Crystal, Theory, Remark, "Eth (thermochemical, 0 K) [eV]"
dissociative ionization of gas-phase CrO2Br by electron impact to give CrO2⁺ + Br + 2e⁻, ωB97M-V//ωB97X-D3(BJ), not checked against measurements, 12.63